DFT results

Task: estimate the HSE06 (partly with r²SCAN force constants) + T-matrix and Boltzmann transport result for substitutional Li on the C site (Li<sub>C</sub>) in 4H-SiC (4H polytype, C k site, charge state +1, off-site Li resembling an interstitial-vacancy pair, free-carrier scattering neglected, directionally averaged) (remark: the same calculation in r2SCAN missed its lab check on dopants that give free carriers; the defect's scattering is probably a little low; from a small supercell, whose images affect the defect strongly).
Answer: lattice contribution to the thermal conductivity at 300 K with 1 × 10¹⁷ defects per cm³ 468 W/m·K, lattice component of the thermal conductivity at 300 K with 1 × 10¹⁸ defects per cm³ 444 W/m·K, phonon contribution to the thermal conductivity at 300 K with 1 × 10¹⁹ defects per cm³ 328 W/m·K and lattice contribution to the thermal conductivity at 300 K with 1 × 10²⁰ defects per cm³ 152 W/m·K